Calculated properties

At the DLPNO-CCSD(T)/CBS//B3LYP-D4 plus ωB97M-V/SMD solvation level, the aqueous process that converts HBr + Ga(OH)<sub>2</sub>(NHGa(OH)<sub>2</sub>(H<sub>2</sub>O))(H<sub>2</sub>O) to Ga(OH)<sub>2</sub>(NH<sub>2</sub>)(H<sub>2</sub>O) + GaBr(OH)<sub>2</sub>(H<sub>2</sub>O) (undissociated solutes at 1 mol L⁻¹ in pure water, no explicit solvent molecules) (remark: checked against only a few measurements) shows a ΔG of reaction (25 °C) of -86.0 kJ/mol.
According to ωB97M-V//r2SCAN+rVV10 with a CCSD(T) cluster correction, the reaction Ge2H6(g) + H* → GeH3* + GeH4(g) (exchange with a surface group; the molecule's Ge atom gives one of its own H atoms to the leaving group, and takes the surface's) at a surface Ge atom next to Si on H-passivated Si(001)-(2×1) (2.36 nm² supercell) (remark: not checked against measurements) has an adsorption energy before reaction (negative if bound) of -0.48 eV, a ΔE<sub>rxn</sub> from the separated reactants to the separated products of -0.32 eV, a reaction energy ΔE, separated reactants → adsorbed products (before desorption) of -0.61 eV and an energy required to desorb the gaseous product of 0.28 eV.